Simulation summary

| crystal | space group | system | theory | remark | result | expt. |
|---|---|---|---|---|---|---|
| MgAl$_{2}$O$_{4}$(100) [Fd$\bar{3}$m] covered by Fe(100) [Im$\bar{3}$m], coincidence cell 2 | - | - | r²SCAN+rVV10 | - | closest atomic contact across the interface 1.88 angstrom | - |
| Pnma PtSi(011) on P6/mmm BaAg5(0001), fit 3 | - | - | r²SCAN+rVV10 | - | separation work 2.09 J/m²; closest atomic contact across the interface 2.53 angstrom; V$_{CPD}$ 2.02 eV | - |
| AgGaS$_{2}$(101) [I$\bar{4}$2d] covered by MgRh$_{2}$O$_{4}$(100) [Fd$\bar{3}$m] | - | - | r²SCAN+rVV10 | - | separation work 1.97 J/m²; closest atomic contact across the interface 1.84 angstrom; potential step due to the interface dipole -0.635 eV | - |
| In$_{x}$Ga$_{1-x}$P (x = 0.5)/In$_{0.375}$Al$_{0.625}$As$_{0.6875}$P$_{0.3125}$ interface (substrate: GaAs(001)) | - | - | HSE06 + SOC | - | conduction band step from the first layer to the second layer 0.0271 eV; valence band step from the second layer to the first layer -0.117 eV; calculated band gap E$_{g}$ of the first layer 1.94 eV; calculated band gap E$_{g}$ of the second layer 1.85 eV | - |
| 1T-NbTe2 | P-3m1 | no spin | r²SCAN+rVV10 | - | mass density 7.07 g/cm^3; cohesive energy E$_{c}$ 4.40 eV per atom; D(E$_{F}$) 0.657 per eV per atom | NbTe2 (hexagonal): density = 7.6 g/cm³ (298 K) |
| GaAs(111)B [F$\bar{4}$3m] with a PbTe(111) [Fm$\bar{3}$m] overlayer, coincidence cell 2 | - | - | r²SCAN+rVV10 with HSE06 band edges | - | valence band step from the substrate to the film -0.837 eV; conduction band step from the substrate to the film -1.76 eV | - |
| In$_{0.1875}$Al$_{0.5625}$Ga$_{0.25}$P/GaP$_{1-x}$Sb$_{x}$ (x = 0.5) interface (substrate: GaAs(001)) | - | - | HSE06 + SOC | - | conduction band step from the first layer to the second layer 0.394 eV; valence band step from the second layer to the first layer -1.11 eV; calculated band gap E$_{g}$ of the first layer 1.96 eV; calculated band gap E$_{g}$ of the second layer 1.25 eV | - |
| SrRuO$_{3}$(010) [Pnma] on CuBSe$_{2}$(101) [I$\bar{4}$2d] | - | - | r²SCAN+rVV10 with HSE06 band edges | this method failed a lab check: a barrier's change between two metals on one substrate | barrier height Φ$_{Bn}$ 1.79 eV; barrier height Φ$_{Bp}$ 0.558 eV | - |
| CaTiO$_{3}$(001) [Pnma] covered by SiGe(110) [F$\bar{4}$3m] | - | - | r²SCAN+rVV10 | - | separation work 1.71 J/m²; closest atomic contact across the interface 1.72 angstrom; potential step due to the interface dipole 1.67 eV | - |
| Th$_{2}$Co$_{2}$Tl | Cmmm, #65 | - | DFT-r2SCAN | - | W$_{adh}$ with Mg(0001) (DFT, r²SCAN) 1.15 J/m²; r2SCAN wetting ratio with Mg(0001) 0.94 | - |
| film of Mo(110) on rock salt-type BaO(110) | - | - | r²SCAN+rVV10 | this method failed a lab check: a work of adhesion's change between two substrates | ideal work of separation (W$_{sep}$) 1.63 J/m²; W$_{adh}$ (upper limit 2 × metal surface energy) 1.63 J/m²; Young's contact angle 121 degrees | - |
| CaZrO$_{3}$(010) [Pnma] covered by KrF$_{2}$(112) [I4/mmm] | - | - | r²SCAN+rVV10 | - | separation work 1.31 J/m²; closest atomic contact across the interface 1.95 angstrom; potential step due to the interface dipole 1.95 eV | - |
| P-31m InSiTe3(0001) on P-3m1 TiS2(0001), fit 2 | - | - | r²SCAN+rVV10 | - | separation work 0.276 J/m²; closest atomic contact across the interface 3.47 angstrom; potential step due to the interface dipole -0.603 eV | - |
| Al(110) [Fm$\bar{3}$m] on TlCl(110) [Pm$\bar{3}$m] | - | - | r²SCAN+rVV10 with HSE06 band edges | this method failed a lab check: a barrier's change between two metals on one substrate | barrier height Φ$_{Bn}$ 0.00885 eV; barrier height Φ$_{Bp}$ 2.26 eV | - |
| MgB$_{7}$(001) [Imma] covered by TlInSe$_{2}$(110) [I4/mcm] | - | - | r²SCAN+rVV10 | - | separation work 1.32 J/m²; closest atomic contact across the interface 2.01 angstrom; potential step due to the interface dipole -0.562 eV | - |
| Fm-3m YSb(100) on Fm-3m TiC(100) | - | - | r²SCAN+rVV10 | - | separation work 1.38 J/m²; closest atomic contact across the interface 2.28 angstrom; V$_{CPD}$ -0.477 eV | - |
| Pm-3m NdZn(100) on Fm-3m MgS(100) | - | - | r²SCAN+rVV10 | - | closest atomic contact across the interface 2.83 angstrom; potential step due to the interface dipole 0.0265 eV | - |
| Fm-3m SrO(100) on P63mc BeO(10-10) | - | - | r²SCAN+rVV10 with HSE06 band edges | - | valence band step from the substrate to the film 1.35 eV; conduction band step from the substrate to the film -3.47 eV | - |
| film of NiAl(110) on Ta-terminated 211 MAX-type Ta$_{2}$AlC(0001) | - | - | r²SCAN+rVV10 | - | ideal work of separation (W$_{sep}$) 4.48 J/m²; W$_{adh}$ (upper limit 2 × metal surface energy) 4.00 J/m²; Young's contact angle 0 degrees; equilibrium interface separation d$_{eq}$ 2.19 angstrom | - |
| In3AsP2 | Cc | (101) surface | r²SCAN+rVV10 | - | surface energy σ 0.79 J/m² | - |
| SrSnO$_{3}$(010) [Pnma] with a LiCl(100) [Fm$\bar{3}$m] overlayer | - | - | r²SCAN+rVV10 with HSE06 band edges | - | valence band step from the substrate to the film -0.420 eV; conduction band step from the substrate to the film 3.90 eV | - |
| amorphous SiO$_{2}$/HfO$_{2}$ stack with an oxide layer whose cations are 75% gallium and 25% scandium | - | - | DFT-r2SCAN | a learned potential made the glass | ΔV$_{th}$ 0.043 V; increase in stack thickness 2.08 angstrom; energy per cation relative to the crystalline oxide 0.265 eV | - |
| CdCl2 on phosphorene | - | - | r²SCAN+rVV10 with HSE06 band edges | - | conduction band step from the bottom layer to the top layer 0.296 eV | - |
| SiO$_{2}$(01$\bar{1}$1) [P3$_{2}$21] covered by BeO(11$\bar{2}$0) [P6$_{3}$mc] | - | - | r²SCAN+rVV10 | - | separation work 0.907 J/m²; closest atomic contact across the interface 1.48 angstrom; potential step due to the interface dipole -0.967 eV | - |